First-principles data

* a Si vacancy near the interface of SiO2 on Si(001) (model 3), 3.4 Å into the Si from interface 1: HSE06 (remark: one site in one model; a nearby site is lower; a lower state of another sort isn't counted; includes a wider rearrangement of the stack; this method missed its lab check) trap energy ET − EV for the 0/-1 transition, referenced to the Si valence band 0.91 eV